## MoGe2, (001) film, about 8 Å thick, with Al for the outermost Ge
DFT-PBE results
workfunction: 3.56 eV

## V2RhCoGe2 in Pmn21, (100) slab, t_film = 7.4 Å
vdW-DF-cx results
workfunction: 4.74 eV

## TiNbRuAl2 in I4mm, (110) slab, t_film = 4.3 Å
DFT-r2SCAN results
workfunction: 4.21 eV

## HfNi2Sb in P63/mmc, (10-10) slab, t_film = 11.0 Å
RPBE results
workfunction: 3.18 eV

## BaTl2 in P63/mmc, (10-10) surface, 9.1 Å film
DFT (LDA) results
workfunction: 3.91 eV

## Zr3Al, slab cut parallel to the (0001) plane, ~10 Å thick, outermost Zr replaced by Nb
DFT-PBEsol results
workfunction: 4.36 eV

## B2NP in R3m, (11-20) slab, t_film = 10.1 Å
DFT (LDA) results
workfunction: 5.01 eV

## Y2C2IBr in Cm, sheet, 1 layer
PBE+D3(BJ) results
remark: doubtful
workfunction: 4.52 eV

## B27 TiSi, (100) slab, t_film = 12.9 Å
DFT-PBE results
workfunction: 2.63 eV

## W, slab cut parallel to the (001) plane, ~8 Å thick, outermost W replaced by In
DFT-PBEsol results
workfunction: 4.51 eV

## WAlN2 in P3m1, (11-20) slab, t_film = 4.5 Å
DFT-PBEsol results
workfunction: 3.46 eV

## NbAs2 in C2/m, (100) slab, t_film = 16.4 Å
DFT-PBE results
workfunction: 4.65 eV